Crystal & Space group & Method & Remark & net spin moment [μ_B/atom] & measured \\
\hline
LiV(HPO4)2 & P21212 & r2SCAN+U+rVV10 & the magnetic order is undecided & 0.14 & - \\
Tl2O3 & R-3c & r²SCAN & - & 0.00 & - \\
BaB2S4 & Cc, monoclinic & r²SCAN & - & 0.00 & - \\
Fe3Ge & Pm-3m & r²SCAN & - & 1.95 & saturation moment per atom = 1.65 μB (cubic) \\
Hf3TaN & Pm-3m, cubic & r²SCAN & - & 0.00 & - \\
orthorhombic Ba2P2O7 & - & r²SCAN & - & 0.00 & - \\
VMo2O6 & P42/mnm & r2SCAN+U & - & 0.56 & - \\
A15 V3Pd & Pm-3n & PBEsol & - & 0.00 & - \\
K2CuP & Cmcm, orthorhombic & r2SCAN+rVV10 & - & 0.00 & - \\
Ti2Al & P63/mmc, hexagonal & r²SCAN & - & 0.00 & - \\
TaRhSn & F-43m & r²SCAN & - & 0.00 & - \\
spinel MnRh2O4 & - & r²SCAN & - & 0.00 & - \\
Al2SnO4 & Ama2, orthorhombic & r²SCAN & - & 0.00 & - \\
AuInSe2 & I-42m, tetragonal & HSEsol & - & 0.00 & - \\
Te4O9 & R-3, rhombohedral & r2SCAN+rVV10 & - & 0.00 & - \\
Bi4Ti3O12 & I4/mmm, tetragonal & r²SCAN & - & 0.00 & - \\
Na2HgSe2 & I4/mmm, tetragonal & r²SCAN & - & 0.00 & - \\
SC16 GaAs & Pa-3, cubic & r²SCAN & - & 0.00 & - \\
CaW3O9 & P21/m, monoclinic & r²SCAN & - & 0.00 & - \\
RbLiPbO3 & P21/m, monoclinic & r2SCAN+rVV10 & - & 0.00 & - \\
Li2InBi & Fm-3m & r2SCAN+rVV10 & - & 0.00 & - \\
C54 TiSi2 & Fddd, orthorhombic & r²SCAN & - & 0.00 & - \\
CuC6N2H16Br4 & P-1, triclinic & r2SCAN+rVV10 & the magnetic order is undecided & 0.00 & - \\
SrGa2Te4 & Cccm & r2SCAN+rVV10 & - & 0.00 & - \\
Ti3Fe & Fm-3m & r²SCAN & - & 0.62 & - \\
CaMn2SnO6 & R3 & r2SCAN+U & the magnetic order is undecided & 0.00 & - \\
Ba4Sr3Mg & P4/mmm & r²SCAN & the magnetic order is undecided & 0.03 & - \\
MnCo6Al5 & Cmmm & r²SCAN & - & 0.00 & - \\
TbPtGe2 & Immm & r²SCAN & 4f moments left out & 0.00 & - \\
beta-Ge3N4 & - & r²SCAN & - & 0.00 & - \\
NbFeSb & F-43m, cubic & r²SCAN & - & 0.00 & - \\
AgSn3Te4 & P2/c, monoclinic & r2SCAN+rVV10 & - & 0.00 & - \\